DFT results

According to r2SCAN meta-GGA, an O atom (bonded to 1 In, 1 Ga and 1 Zn; 2.71 Å from the defect) at interstitial H (charge -1; as H on metal; nearest metals In at 1.8 Å, In at 2.0 Å, Ga at 3.0 Å, Ga at 3.0 Å and In at 3.1 Å) in amorphous InGaZnO4 (a-InGaZnO4) (remark: not checked against measurements; a learned potential made the glass; usually not the lowest form at this charge; includes a lasting rearrangement of the glass; without the cell's charged background, about 0.2 eV higher per unit of positive charge; with the core hole its sign may differ) has an initial-state oxygen 1s core-electron binding energy minus its mean value in the film without defects of -0.18 eV and a defect-induced initial-state shift in the O 1s binding energy of the same atom of 0.07 eV.